Computed values

Crystal & Space group & System & Functional & Result \\
\hline
NiPt2Fe3 & C2/m & - & LDA+SOC & density of states within about 0.2 eV of the Fermi energy 0.868 states/eV per atom; maximum atom-resolved spin moment 2.647 μB; max. abs. orbital moment on a single atom 0.061 μB \\
Ga6Co5 & Immm & - & PBEsol & density of states within about 0.4 eV of the Fermi energy 0.534 states/eV per atom; modulus of rigidity (Hill average) 86.54 GPa; E_VRH 223.4 GPa; ν_VRH 0.291; aggregate compressional wave velocity V_P 5.763 km s⁻¹; transverse acoustic velocity v_T in polycrystalline form 3.130 km s⁻¹ \\
ZnIrMnTi & F-43m & - & PBEsol+SOC & magnetic moment 0.58 μB per atom \\
Ti6C3O2 & C2/m & (110) surface, 4.3 Å film & TM & calculated E_gap 0.00 eV \\
In7N2PAs4 & Imm2 & - & SevenNet-0 (machine-learned potential) & modulus of rigidity (Hill average) 15.75 GPa; E_VRH 43.21 GPa; ν_VRH 0.372; empirically estimated Vickers hardness 2.378 GPa \\
Ti2NbRu6Al3 & C2/m & neutral Ru vacancy (next to 4 Al, 1 Nb and 3 Ti), 24-atom cell, from the pure elements & PET-OMat-S (machine-learned potential) & formation energy 2.33 eV \\
(10-10)-oriented ZrScN2 surface & R-3m & 9.2 Å thick film & r2SCAN+SOC & calculated E_gap 0.00 eV \\
Pb2CrHf6 & P-62m & - & PET-OMat-S (machine-learned potential) & ΔE_f -0.07 eV atom⁻¹ \\